Relaxed structures from a DFT study of these cases:
- C on O's site with added H near the interface of amorphous Al2O3 on β-Ga2O3(-201)
- C on O's site near the interface of amorphous Al2O3 on β-Ga2O3(-201)

They can include metastable forms and reference structures, such as a clean host or a free molecule. Learned potentials proposed many of the starting structures, and made any amorphous part.

A periodic cell (Al48CGa60O161, charge +4), relaxed in HSE06:
270
Lattice="10.5862 0 0 0.3246 10.5813 0 0 0 25.3893" pbc="T T T"
Al 0.521 9.927 0.006
Ga 6.016 8.664 0.141
Ga 3.73 6.637 0.228
Ga 9.94 2.244 0.315
Ga 7.885 0.131 0.399
Ga 1.754 4.223 0.377
O 3.428 4.838 0.805
O 5.49 6.928 0.791
O 1.051 2.656 1.023
O 7.668 9.062 1.018
O 9.646 0.461 1.14
O 0.469 5.488 1.06
O 8.437 6.085 1.147
O 4.821 9.945 1.097
O 6.713 1.419 1.247
O 3.939 1.898 1.224
O 6.238 4.003 1.166
O 2.649 7.679 1.271
O 10.514 8.489 1.312
O 1.893 10.42 1.296
O 8.815 3.356 1.354
Ga 6.482 5.858 2.009
Ga 4.374 3.744 2.058
Ga 3.241 9.272 2.137
Ga 2.11 1.593 2.201
Ga 1.063 7.176 2.205
Ga 8.727 8.021 2.191
Ga 5.098 0.776 2.402
Ga 7.297 2.874 2.471
Ga 9.378 4.932 2.466
Ga 10.864 10.103 2.603
O 2.79 3.199 3.144
O 4.958 5.293 3.121
O 7.15 7.348 3.135
O 9.902 6.705 3.243
O 3.347 0.384 3.284
O 5.533 2.5 3.324
O 7.684 4.6 3.358
O 2.077 6.037 3.405
O 4.306 8.194 3.401
O 1.506 8.831 3.387
O 0.643 1.073 3.454
O 10.518 3.914 3.541
O 9.277 9.462 3.465
O 6.47 10.258 3.533
O 8.33 1.767 3.628
Ga 3.791 6.499 3.886
Ga 1.658 4.357 3.99
Ga 6.009 8.523 3.973
Ga 10.029 2.249 4.127
Ga 7.805 0.105 4.17
Ga 3.188 0.524 5.123
Ga 9.741 6.883 5.097
Ga 5.371 2.637 5.151
Ga 7.549 4.745 5.193
Ga 1.368 8.959 5.209
O 9.237 5.219 5.726
O 0.818 7.3 5.735
O 4.869 0.984 5.777
O 7.028 3.084 5.823
O 3.644 6.623 5.81
O 3.038 9.457 5.754
O 2.021 1.709 5.903
O 1.467 4.503 5.871
O 6.406 5.979 5.88
O 8.599 8.057 5.939
O 5.857 8.716 5.873
O 7.623 0.302 6.05
O 9.84 2.385 5.982
O 4.241 3.808 5.98
O 10.775 10.158 5.981
Ga 4.821 5.45 6.827
Ga 0.498 1.128 6.936
Ga 2.59 3.271 6.861
Ga 10.251 4.152 6.949
Ga 1.871 6.239 6.898
Ga 7.05 7.466 6.909
Ga 4.066 8.363 6.902
Ga 6.215 10.405 6.914
Ga 8.116 2.037 7.009
Ga 9.229 9.569 6.968
O 0.857 2.904 7.935
O 3.074 5.036 7.925
O 5.264 7.16 7.909
O 2.514 7.768 7.935
O 9.287 0.764 7.99
O 8.698 3.573 8.022
O 0.34 5.647 7.991
O 7.447 9.221 7.973
O 4.702 9.904 7.979
O 3.548 2.208 8.149
O 1.518 0.072 8.233
O 5.863 4.483 8.16
O 8.06 6.423 8.238
O 10.244 8.518 8.233
O 6.455 1.563 8.288
Ga 5.135 2.907 8.527
Ga 1.372 8.947 8.74
Ga 3.217 0.508 8.751
Ga 7.558 4.762 8.819
Ga 9.772 6.828 8.781
Ga 5.131 7.209 9.749
Ga 9.347 0.798 9.823
Ga 0.747 3.073 9.769
Ga 2.884 5.207 9.763
Ga 7.421 9.157 9.812
Ga 6.486 1.493 10.258
O 2.427 3.519 10.331
O 0.379 1.375 10.388
O 4.587 5.581 10.362
O 6.809 7.563 10.418
O 9.03 9.774 10.405
O 5.185 2.796 10.496
O 3.959 8.386 10.536
O 8.168 2.006 10.629
O 10.168 4.244 10.577
O 1.237 9.109 10.605
O 6.249 10.396 10.591
O 3.291 0.681 10.662
O 7.361 4.694 10.729
O 1.763 6.345 10.656
O 9.596 6.966 10.66
Ga 4.622 9.834 11.5
Ga 3.427 2.5 11.576
Ga 8.718 3.643 11.614
Ga 2.394 7.879 11.615
Ga 1.302 0.28 11.658
Ga 5.579 4.588 11.652
Ga 0.183 5.776 11.653
Ga 10.038 8.732 11.685
Ga 7.824 6.649 11.807
O 1.967 1.831 12.598
O 4.016 4.028 12.585
O 8.435 8.23 12.644
O 2.847 9.628 12.595
O 10.633 10.328 12.591
O 6.222 6.059 12.695
O 0.625 7.545 12.748
O 9.552 2.531 12.846
O 1.164 4.647 12.799
O 8.991 5.385 12.782
O 5.693 9.021 12.802
O 6.606 3.046 12.917
O 3.428 6.902 12.918
Ga 8.876 0.796 13.217
O 4.918 1.579 13.203
Ga 2.808 5.228 13.338
Ga 7.417 9.656 13.334
Ga 0.7 2.943 13.357
Ga 5.144 7.364 13.442
C 5.956 2.226 13.577
Al 2.693 9.771 14.355
Al 0.444 7.72 14.538
Al 8.948 5.571 14.623
O 6.235 1.952 14.867
O 4.31 10.121 14.882
O 1.259 0.313 15.107
O 9.059 1.013 15.112
O 10.608 6.085 15.076
O 2.04 8.305 15.107
Al 4.589 1.135 15.243
O 0.652 2.954 15.173
O 2.614 5.123 15.166
O 7.1 9.737 15.246
O 7.932 6.903 15.264
O 5.238 7.518 15.278
O 9.918 8.859 15.337
O 8.478 4.065 15.395
O 3.417 2.409 15.532
O 5.524 4.707 15.717
Al 7.488 0.731 16.038
Al 3.838 4.131 15.955
Al 10.582 10.423 16.022
Al 1.706 1.766 16.102
Al 9.603 2.787 16.129
Al 6.399 6.446 16.108
Al 5.424 9.162 16.108
Al 1.168 5.355 16.318
Al 8.483 8.362 16.428
Al 6.942 3.84 16.565
O 5.2 0.438 16.85
Al 2.243 8.401 16.91
O 10.594 1.44 17.025
O 7.863 2.292 16.964
O 10.614 4.239 17.207
O 8.618 10.199 17.231
O 7.236 5.466 17.321
O 1.471 6.848 17.298
O 6.668 8.13 17.309
O 3.856 9.068 17.261
O 0.924 9.514 17.438
O 3.105 4.308 17.512
O 2.361 1.067 17.64
O 9.36 7.295 17.714
Al 3.791 0.13 17.97
O 5.822 3.527 18.15
Al 0.689 0.48 18.44
Al 8.473 5.933 18.434
Al 0.392 7.452 18.698
Al 4.253 4.084 18.756
Al 8.043 0.357 18.88
Al 10.423 4.062 18.928
O 8.638 4.191 19.098
Al 6.728 8.186 19.144
Al 7.122 3.314 19.377
O 9.627 0.797 19.462
O 6.878 1.571 19.526
O 10.691 5.761 19.539
O 2.187 7.798 19.644
O 4.384 0.284 19.653
O 4.426 5.524 19.72
O 5.021 8.241 19.72
O 7.792 9.476 19.741
O 0.716 2.841 19.793
O 7.609 6.723 19.763
O 1.365 0.059 19.983
O 3.761 2.866 19.991
O 10.396 8.546 19.977
Al 3.701 7.074 20.137
Al 5.218 1.751 20.282
Al 2.164 3.034 20.777
Al 4.456 9.563 20.818
Al 0.154 1.218 20.934
O 6.202 3.729 20.873
Al 1.363 9.033 20.86
Al 9.154 9.358 21.04
Al 0.443 5.779 21.293
Al 5.218 5.284 21.35
Al 8.105 6.409 21.458
O 1.834 4.645 21.581
O 9.368 5.162 21.847
O 4.197 6.79 21.839
O 2.995 9.328 21.815
O 1.707 1.811 21.928
O 10.641 10.217 21.87
O 5.476 1.44 21.995
O 0.981 7.275 22.014
O 8.749 7.919 22.043
O 6.529 6.205 22.137
O 5.65 9.263 22.063
O 9.582 2.159 22.154
O 8.225 10.513 22.25
O 4.422 4.26 22.601
Al 6.252 0.006 22.755
Al 5.751 3.056 22.794
Al 9.013 3.666 22.907
Al 5.569 7.612 22.868
Al 2.805 4.74 23.104
Al 9.324 0.617 23.196
O 7.308 3.665 23.486
Al 3.17 9.379 23.604
Al 1.832 1.706 23.67
Al 1.067 7.316 23.748
Al 8.702 8.196 23.801
O 6.981 7.933 24.029
O 3.136 0.51 24.097
O 2.178 3.402 24.091
O 2.321 6.092 24.174
O 4.35 8.147 24.203
O 0.312 1 24.305
O 9.96 6.968 24.277
O 1.584 8.912 24.268
O 5.38 2.399 24.419
O 9.865 4.067 24.416
O 9.48 9.692 24.376
O 6.279 10.473 24.496
O 8.333 1.627 24.629
Al 4.572 0.957 25.142
Al 6.924 2.861 25.182
Al 9.652 5.579 25.313

A periodic cell (Al48CGa60O161, charge +3, net moment 1 μB), relaxed in HSE06:
270
Lattice="10.5862 0 0 0.3246 10.5813 0 0 0 25.3893" pbc="T T T"
Al 0.503 9.935 0.016
Ga 5.998 8.687 0.133
Ga 3.708 6.644 0.236
Ga 9.913 2.252 0.343
Ga 7.866 0.15 0.415
Ga 1.722 4.239 0.386
O 3.404 4.846 0.795
O 5.476 6.939 0.762
O 1.025 2.672 1.028
O 0.454 5.521 1.047
O 7.642 9.079 1.013
O 8.424 6.121 1.143
O 4.793 9.958 1.088
O 9.625 0.473 1.151
O 6.686 1.439 1.243
O 3.908 1.909 1.225
O 6.21 4.026 1.173
O 8.777 3.379 1.345
O 2.627 7.691 1.264
O 10.504 8.495 1.298
O 1.87 10.427 1.295
Ga 6.448 5.877 2.018
Ga 4.345 3.756 2.073
Ga 3.223 9.277 2.145
Ga 2.086 1.601 2.207
Ga 1.048 7.183 2.217
Ga 8.704 8.021 2.178
Ga 5.067 0.788 2.412
Ga 7.264 2.893 2.488
Ga 9.356 4.947 2.463
Ga 10.85 10.105 2.608
O 2.76 3.209 3.139
O 4.927 5.312 3.116
O 7.119 7.359 3.129
O 9.886 6.71 3.241
O 3.315 0.382 3.278
O 5.502 2.513 3.324
O 7.66 4.628 3.35
O 2.062 6.033 3.411
O 4.284 8.186 3.399
O 1.487 8.829 3.386
O 9.261 9.453 3.438
O 0.626 1.079 3.455
O 10.504 3.917 3.525
O 6.453 10.251 3.497
O 8.322 1.762 3.59
Ga 3.769 6.5 3.93
Ga 1.64 4.357 4.022
Ga 5.982 8.531 3.991
Ga 7.789 0.098 4.137
Ga 10.007 2.257 4.127
Ga 3.163 0.512 5.128
Ga 9.723 6.872 5.103
Ga 5.345 2.635 5.173
Ga 7.528 4.758 5.194
Ga 1.346 8.951 5.216
O 4.853 0.957 5.715
O 9.228 5.202 5.714
O 0.805 7.287 5.731
O 3.022 9.434 5.741
O 7.032 3.079 5.75
O 3.626 6.604 5.842
O 2.029 1.698 5.948
O 4.198 3.822 5.942
O 1.456 4.479 5.892
O 6.374 5.947 5.936
O 8.575 8.032 5.942
O 5.829 8.701 5.878
O 7.644 0.249 5.983
O 9.835 2.381 5.975
O 10.756 10.152 5.967
Ga 0.463 1.125 6.944
Ga 2.628 3.246 6.925
Ga 10.248 4.13 6.948
Ga 4.804 5.385 6.901
Ga 1.858 6.228 6.906
Ga 7.008 7.476 6.926
Ga 4.052 8.349 6.907
Ga 9.19 9.575 6.947
Ga 8.061 2.011 6.984
Ga 6.208 10.467 6.95
O 3.042 5.021 7.943
O 5.214 7.125 7.944
O 9.262 0.765 7.976
O 6.495 1.438 8.013
O 0.867 2.898 7.959
O 8.684 3.549 8.006
O 0.313 5.645 7.977
O 2.48 7.772 7.957
O 7.407 9.207 7.968
O 4.668 9.883 7.971
O 1.476 0.068 8.206
O 3.643 2.2 8.213
O 5.825 4.344 8.217
O 8.02 6.403 8.22
O 10.2 8.527 8.224
Ga 3.178 0.497 8.727
Ga 5.329 2.664 8.706
Ga 9.729 6.83 8.73
Ga 1.319 8.963 8.727
Ga 7.524 4.734 8.776
Ga 9.139 0.886 9.807
Ga 0.704 3.049 9.795
Ga 2.844 5.173 9.776
Ga 5.058 7.262 9.782
Ga 7.298 9.275 9.812
O 0.22 1.381 10.389
O 2.385 3.502 10.401
O 4.521 5.613 10.393
O 6.758 7.622 10.384
O 8.927 9.826 10.423
O 3.048 0.63 10.591
O 5.239 2.788 10.633
O 10.11 4.236 10.567
O 1.724 6.352 10.645
O 9.572 6.973 10.607
O 1.157 9.131 10.614
O 6.128 10.46 10.62
O 7.987 2.033 10.688
O 7.34 4.789 10.694
O 3.946 8.425 10.665
Ga 6.341 1.44 11.432
Ga 1.237 0.307 11.598
Ga 3.419 2.385 11.582
Ga 8.631 3.632 11.639
Ga 5.523 4.578 11.609
Ga 10.725 5.764 11.599
Ga 7.799 6.572 11.606
Ga 2.333 7.901 11.618
Ga 10.001 8.776 11.62
Ga 4.574 9.946 11.655
O 8.455 8.149 12.542
O 4.578 1.129 12.617
O 1.912 1.808 12.621
O 2.772 9.629 12.638
O 10.475 10.385 12.605
O 4.041 3.953 12.658
O 8.988 5.402 12.723
O 6.19 6.026 12.665
O 0.585 7.612 12.745
O 9.684 2.654 12.846
O 1.141 4.705 12.81
O 3.31 6.866 12.931
O 5.712 8.853 12.916
O 7.018 3.092 12.969
Ga 8.992 1.034 13.334
Ga 2.806 5.167 13.313
C 7.083 1.831 13.379
Ga 0.776 3.007 13.375
Ga 5.003 7.238 13.402
Ga 7.333 8.552 13.836
Al 4.589 1.252 14.388
Al 2.728 9.781 14.386
Al 8.953 5.552 14.527
Al 0.453 7.749 14.534
O 6.378 1.572 14.579
O 4.365 10.23 14.889
O 7.83 6.95 14.999
O 1.289 0.326 15.13
O 10.581 6.113 15.072
O 2.07 8.307 15.117
O 9.084 1.01 15.201
O 0.726 2.958 15.211
O 2.629 5.113 15.158
O 3.551 2.399 15.287
O 5.239 7.543 15.257
O 7.255 9.566 15.328
O 8.538 4.06 15.357
O 9.936 8.874 15.398
O 5.571 4.742 15.708
Al 3.9 4.101 15.868
Al 1.873 1.79 16.002
Al 7.316 0.739 16.105
Al 6.409 6.478 16.084
Al 5.459 9.213 16.094
Al 10.611 10.455 16.068
Al 9.634 2.775 16.152
Al 1.159 5.351 16.285
Al 7 3.9 16.564
Al 8.513 8.529 16.591
O 7.828 2.329 16.938
Al 2.313 8.373 16.906
O 5.542 0.281 16.955
O 0.067 1.438 17.118
O 10.598 4.259 17.209
O 7.398 5.53 17.194
O 3.917 9.107 17.216
O 1.505 6.831 17.295
O 6.694 8.059 17.304
O 8.629 10.264 17.296
O 3.139 4.161 17.426
O 1.034 9.525 17.43
O 2.562 1.106 17.542
O 9.388 7.359 17.718
Al 4.019 0.169 17.881
O 5.858 3.693 18.147
Al 1.016 0.493 18.317
Al 8.525 5.97 18.434
Al 4.239 4.102 18.73
Al 0.426 7.495 18.707
Al 7.872 0.375 18.926
Al 10.389 4.072 18.925
O 8.613 4.202 19.091
Al 6.664 8.151 19.137
Al 7.077 3.372 19.409
O 6.734 1.641 19.488
O 10.643 5.787 19.522
O 4.341 0.309 19.642
O 2.153 7.84 19.618
O 4.34 5.538 19.713
O 7.578 6.707 19.731
O 4.962 8.241 19.697
O 7.643 9.472 19.729
O 0.65 2.828 19.784
O 9.282 0.66 19.856
O 1.265 0.133 19.956
O 3.711 2.896 19.976
O 10.38 8.585 19.959
Al 3.642 7.093 20.148
Al 5.136 1.78 20.313
Al 2.107 3.048 20.774
Al 4.434 9.577 20.794
Al 0.062 1.236 20.939
O 6.158 3.779 20.893
Al 1.302 9.079 20.887
Al 9.15 9.55 20.947
Al 0.392 5.812 21.291
Al 5.177 5.319 21.351
Al 8.082 6.492 21.443
O 1.781 4.665 21.567
O 9.323 5.215 21.839
O 4.161 6.822 21.833
O 2.964 9.366 21.782
O 1.676 1.828 21.922
O 10.677 10.229 21.934
O 5.433 1.478 22.01
O 0.972 7.302 21.994
O 8.733 8.019 21.97
O 5.62 9.302 22.044
O 6.497 6.263 22.104
O 9.572 2.208 22.2
O 8.204 10.568 22.278
O 4.382 4.295 22.605
Al 6.226 0.037 22.757
Al 5.715 3.094 22.818
Al 8.981 3.715 22.927
Al 5.548 7.656 22.861
Al 2.758 4.759 23.102
Al 9.311 0.652 23.227
O 7.275 3.699 23.498
Al 3.15 9.412 23.587
Al 1.797 1.727 23.667
Al 1.048 7.349 23.735
Al 8.69 8.265 23.731
O 6.971 7.978 23.998
O 3.112 0.539 24.084
O 2.137 3.425 24.087
O 2.296 6.121 24.159
O 9.933 7.016 24.237
O 4.331 8.183 24.181
O 0.292 1.028 24.327
O 1.57 8.939 24.256
O 5.354 2.425 24.432
O 9.839 4.134 24.413
O 9.461 9.726 24.387
O 6.243 10.496 24.491
O 8.314 1.656 24.644
Al 4.545 0.974 25.149
Al 6.903 2.882 25.204
Al 9.636 5.644 25.303

A periodic cell (Al48CGa60O161, charge +2), relaxed in HSE06:
270
Lattice="10.5862 0 0 0.3246 10.5813 0 0 0 25.3893" pbc="T T T"
Al 0.476 9.927 0.022
Ga 5.967 8.68 0.124
Ga 3.687 6.648 0.232
Ga 9.891 2.249 0.339
Ga 7.84 0.143 0.412
Ga 1.716 4.215 0.457
O 3.398 4.845 0.817
O 5.455 6.94 0.776
O 7.639 9.057 0.989
O 9.606 0.461 1.148
O 1.011 2.639 1.055
O 6.226 4.008 1.147
O 0.421 5.483 1.075
O 4.783 9.957 1.097
O 6.673 1.439 1.238
O 3.91 1.908 1.235
O 8.41 6.113 1.164
O 2.622 7.692 1.285
O 10.503 8.49 1.309
O 1.86 10.423 1.312
O 8.841 3.384 1.404
Ga 6.475 5.885 2.006
Ga 4.363 3.759 2.083
Ga 2.091 1.597 2.233
Ga 8.71 8.027 2.183
Ga 3.228 9.275 2.161
Ga 1.057 7.19 2.251
Ga 5.081 0.798 2.415
Ga 7.293 2.903 2.467
Ga 9.399 4.944 2.491
Ga 10.859 10.112 2.619
O 2.775 3.215 3.147
O 4.96 5.311 3.111
O 7.136 7.368 3.131
O 3.333 0.39 3.296
O 5.53 2.524 3.331
O 9.915 6.716 3.257
O 7.689 4.63 3.363
O 2.096 6.034 3.429
O 4.307 8.189 3.41
O 1.501 8.835 3.405
O 9.268 9.461 3.438
O 0.634 1.079 3.477
O 6.475 10.258 3.498
O 8.341 1.772 3.598
O 10.544 3.927 3.575
Ga 3.81 6.496 3.946
Ga 6.007 8.537 4.001
Ga 1.68 4.362 4.065
Ga 7.808 0.111 4.151
Ga 10.024 2.266 4.152
Ga 9.789 6.88 5.128
Ga 3.226 0.525 5.154
Ga 5.414 2.648 5.189
Ga 7.594 4.76 5.21
Ga 1.417 8.954 5.242
O 4.925 0.965 5.722
O 9.295 5.21 5.73
O 0.877 7.284 5.744
O 3.098 9.438 5.748
O 7.102 3.082 5.77
O 1.531 4.497 5.935
O 3.708 6.601 5.855
O 5.898 8.701 5.888
O 7.717 0.263 5.998
O 2.103 1.718 5.982
O 9.9 2.396 6.005
O 4.271 3.832 5.971
O 6.45 5.95 5.959
O 8.645 8.047 5.952
O 10.837 10.164 5.997
Ga 4.89 5.387 6.943
Ga 1.932 6.233 6.945
Ga 7.089 7.479 6.949
Ga 4.14 8.345 6.919
Ga 0.537 1.144 6.979
Ga 8.139 2.041 7.029
Ga 2.709 3.266 6.973
Ga 10.31 4.158 6.99
Ga 9.264 9.589 6.964
Ga 6.294 10.484 6.961
O 2.559 7.783 7.926
O 9.355 0.789 8.006
O 6.58 1.45 8.034
O 0.944 2.934 7.994
O 8.76 3.586 8.04
O 3.143 5.043 7.994
O 0.373 5.673 8.02
O 5.309 7.121 7.974
O 7.492 9.227 7.976
O 4.758 9.893 7.963
O 1.582 0.082 8.228
O 3.742 2.213 8.24
O 8.107 6.425 8.239
O 10.279 8.546 8.233
O 5.923 4.342 8.261
Ga 3.29 0.506 8.732
Ga 1.414 8.961 8.718
Ga 5.426 2.667 8.773
Ga 9.797 6.868 8.79
Ga 7.612 4.769 8.86
Ga 9.299 0.911 9.85
Ga 0.804 3.114 9.836
Ga 5.212 7.219 9.836
Ga 7.383 9.342 9.819
Ga 3.028 5.197 9.853
O 0.392 1.404 10.375
O 2.51 3.523 10.399
O 6.887 7.683 10.422
O 4.706 5.583 10.502
O 9.022 9.875 10.456
O 3.235 0.656 10.624
O 4.024 8.424 10.558
O 1.283 9.094 10.571
O 6.242 10.539 10.624
O 8.197 2.146 10.677
O 5.348 2.727 10.698
O 10.255 4.241 10.746
O 7.501 4.895 10.736
O 1.837 6.366 10.652
O 9.662 7.039 10.674
Ga 1.443 0.275 11.485
Ga 6.656 1.551 11.451
Ga 3.567 2.47 11.582
Ga 2.476 7.887 11.597
Ga 4.675 9.907 11.595
Ga 0.269 5.842 11.691
Ga 10.059 8.756 11.653
Ga 8.724 3.683 11.808
Ga 5.806 4.541 11.828
Ga 7.873 6.707 11.763
O 10.779 10.299 12.487
O 2.086 1.83 12.585
O 2.851 9.595 12.58
O 4.181 3.934 12.675
O 8.451 8.346 12.683
O 1.358 4.79 12.848
O 9.155 5.519 12.796
O 6.336 6.108 12.781
O 0.617 7.599 12.814
O 5.625 8.81 12.798
O 7.128 3.484 12.921
O 4.764 0.851 13.018
O 9.86 2.531 12.962
O 3.421 6.891 12.979
C 6.215 0.826 13.187
Ga 0.976 3.104 13.285
Ga 3.036 5.173 13.445
Ga 7.218 9.507 13.419
Ga 5.118 7.262 13.519
Ga 10.025 0.875 13.737
Al 2.613 9.709 14.311
O 6.314 1.489 14.481
Al 9.155 5.566 14.582
Al 0.444 7.702 14.627
O 1.124 0.404 14.84
Al 7.049 3.259 14.75
Al 4.556 0.95 14.945
O 4.214 9.908 14.958
O 8.845 0.689 15.056
O 0.862 3.015 15.147
O 8.737 3.947 15.136
O 10.768 6.033 15.141
O 5.667 4.375 15.248
O 1.967 8.37 15.235
O 2.92 5.058 15.253
O 7.909 6.606 15.332
O 7.115 9.407 15.323
O 5.248 7.274 15.389
O 3.48 2.246 15.461
O 9.808 8.71 15.503
Al 6.329 5.935 15.878
Al 7.167 0.622 16.031
Al 1.753 1.691 15.977
Al 9.945 3.087 16.146
Al 4.021 3.872 16.142
Al 5.371 8.96 16.21
Al 10.117 10.334 16.342
Al 8.262 8.13 16.358
O 7.331 2.426 16.468
Al 1.464 5.322 16.465
O 5.27 0.375 16.686
O 10.482 1.519 16.934
Al 2.158 8.502 17.059
O 10.667 4.304 17.218
O 8.529 10.434 17.305
O 6.774 5.282 17.439
O 1.399 6.922 17.371
O 6.661 8.225 17.426
O 3.82 9.113 17.351
O 2.717 4.362 17.461
O 0.811 9.653 17.461
O 2.321 1.066 17.55
O 5.024 3.445 17.717
O 9.176 7.16 17.713
Al 3.857 0.238 17.9
Al 6.856 3.376 17.929
Al 0.643 0.635 18.422
Al 8.115 5.889 18.377
O 8.493 4.154 18.733
Al 10.779 7.372 18.706
Al 3.824 4.177 18.774
Al 7.915 0.54 18.949
Al 10.255 4.122 18.919
O 6.741 1.894 19.086
Al 6.669 8.299 19.201
O 9.543 0.904 19.45
O 4.412 0.476 19.583
O 10.63 5.755 19.593
O 2.135 7.939 19.614
O 4.211 5.609 19.686
O 4.964 8.38 19.747
O 0.567 2.907 19.808
O 7.492 6.78 19.772
O 7.702 9.632 19.798
O 10.3 8.574 19.934
O 1.278 0.177 19.962
O 3.521 2.959 20.01
Al 3.637 7.223 20.142
Al 5.275 2.093 20.221
Al 1.989 3.085 20.839
Al 1.299 9.126 20.787
Al 4.429 9.774 20.787
Al 10.618 1.276 20.935
O 5.854 3.726 20.928
Al 9.08 9.379 21.045
Al 5.034 5.299 21.346
Al 0.322 5.801 21.343
Al 7.973 6.413 21.453
O 1.676 4.662 21.676
O 9.236 5.169 21.831
O 4.096 6.866 21.821
O 2.943 9.44 21.766
O 10.566 10.239 21.835
O 5.455 1.462 21.908
O 1.57 1.841 21.965
O 0.895 7.303 22.015
O 8.663 7.923 22.023
O 6.395 6.218 22.114
O 5.566 9.328 22.067
O 9.484 2.169 22.173
O 8.168 10.524 22.279
Al 6.184 0.064 22.744
Al 5.622 3.114 22.735
O 4.288 4.364 22.72
Al 5.476 7.654 22.835
Al 8.896 3.679 22.904
Al 9.261 0.632 23.216
Al 2.669 4.761 23.177
O 7.2 3.67 23.472
Al 3.114 9.411 23.561
Al 1.752 1.723 23.698
Al 0.997 7.354 23.748
Al 8.631 8.214 23.79
O 6.908 7.95 23.999
O 3.065 0.533 24.098
O 2.073 3.411 24.149
O 2.233 6.136 24.215
O 4.282 8.179 24.19
O 1.533 8.947 24.249
O 0.241 1.011 24.323
O 9.892 6.986 24.276
O 5.279 2.393 24.373
O 9.765 4.092 24.402
O 9.436 9.697 24.372
O 6.22 10.495 24.491
O 8.274 1.648 24.644
Al 4.505 0.958 25.145
Al 6.815 2.856 25.139
Al 9.604 5.59 25.319
